* hydroxylated monoclinic HfO2(-111), with 2.3 terminal OH and 2.3 bridging OH per nm², after 3.1 exchanges per nm² of OH for Cl, one impact of a neutral 25 eV Ar atom, incident along the normal, aimed at a point 0.1 Å from the highest Hf atom, on a line that passes 1.87 Å from O at the top and 0.10 Å from Hf 1.0 Å below the top, slab at 0 K, depths below the host's highest atom, negative above it: r2SCAN molecular dynamics (remark: the total energy wasn't well conserved; one trajectory, not a mean) E_kin of the slab at 519.5 fs 3.98 eV
* Si(100)-(2×1) with Cl-saturated dimers (1 Cl on each dimer Si), one impact of a neutral 50 eV Kr atom, normal incidence, impact parameter 1.91 Å to Si (1.2 Å below the top) and 0.14 Å to another Si (2.5 Å below the top), slab at 0 K, depths below the host's highest atom, negative above it: r2SCAN molecular dynamics (remark: one trajectory, not a mean) E_kin of the slab at 1.2 fs 0.00 eV, E_kin of the slab at 7.3 fs 0.00 eV, E_kin of the slab at 13.3 fs 0.00 eV, E_kin of the slab at 19.4 fs 0.04 eV, E_kin of the slab at 25.6 fs 0.18 eV, E_kin of the slab at 31.8 fs 0.47 eV
* clean TiN(100) surface, one impact of a neutral 35 eV Ar atom, normal incidence, aimed 0.1 Å from the highest Ti atom, along a line passing 0.10 Å from Ti 0.2 Å below the top and 0.10 Å from N 2.2 Å below the top, slab at 0 K, depths measured down from the host's highest atom, negative above it: r2SCAN molecular dynamics (remark: one trajectory, not a mean) E_kin of the slab at 1 fs 0.00 eV, E_kin of the slab at 6 fs 0.00 eV, E_kin of the slab at 11 fs 0.00 eV, E_kin of the slab at 16 fs 0.00 eV, E_kin of the slab at 21.2 fs 0.36 eV, E_kin of the slab at 25.1 fs 6.19 eV
* β-Si3N4(0001) with OH and NH coverages of 6.0 and 6.0 nm⁻², one impact of a neutral 25 eV Ar atom, θ_i = 0°, impact parameters 1.51 Å to H (1.1 Å above the top) and 0.44 Å to H (0.5 Å above the top), T = 0 K, depth zero at the host's topmost atom and positive inward: r2SCAN molecular dynamics (remark: one trajectory, not a mean) E_kin of the slab at 217.4 fs 5.76 eV, E_kin of the slab at 258.2 fs 4.53 eV
* restructured form of amorphous Al2O3 with F, one impact of a neutral 15 eV Ar atom, perpendicular incidence, target point 0.1 Å from the highest Al, line 0.84 Å from F lying 1.3 Å above the top and 0.10 Å from Al lying at the top, substrate at 0 K, depth zero at the host's highest atom and negative above it: r2SCAN molecular dynamics (remark: one trajectory, not a mean; a learned potential made the glass) E_kin of the slab at 53.5 fs 7.15 eV, E_kin of the slab at 85.4 fs 6.60 eV, E_kin of the slab at 121.3 fs 5.25 eV, E_kin of the slab at 151.6 fs 5.55 eV, E_kin of the slab at 183.2 fs 5.36 eV, E_kin of the slab at 225.2 fs 5.44 eV